{"compound": "TiV₅Cr₂", "space_group": "I4/mmm", "method": "HSE06", "calculated band gap [eV]": 0.00}
{"compound": "Hf₆Ga₂Ge", "space_group": "P4/mmm", "method": "vdW-DF-cx", "calculated band gap [eV]": 0.00}